DFT results

Formula & Symmetry & System & Method & Tensile surface stress τ averaged over in-plane directions [N/m] \\
\hline
Sr3In4Pb & Cmcm & (001) surface, ending in half a plane of SrPb over Sr & DFT (r2SCAN) & 0.9 \\
Ti2VAl3 & Cmmm & (010) surface, ending in TiAl over VAl & DFT (r2SCAN) & 2.0 \\
Ni2RhTe6 & P-31m & (2-1-12) slab, outermost layer 3 Te, subsurface Ni2Rh & r²SCAN+rVV10 & 0.8 \\
ZrFeSi & Pnma & (100) surface, ending in Zr over Fe & DFT (r2SCAN) & 1.0 \\
Ca9Sn3N2 & P-3m1 & (0001) slab, outermost layer Sn, subsurface 3 Ca & DFT (r2SCAN) & 0.4 \\
LaZnPO & P4/nmm & (100) slab, outermost layer LaZnPO, subsurface LaZnPO & DFT (r2SCAN) & 0.3 \\
V2CP MAX phase & - & (0001) slab, outermost layer a half-occupied layer of P, subsurface V & DFT (r2SCAN) & 4.4 \\
ordered Sn0.25Ge0.75Te & Pmmm & (100) slab, outermost layer a half-occupied layer of Ge2Te2, subsurface SnGeTe2 & r²SCAN+rVV10 & 0.0 \\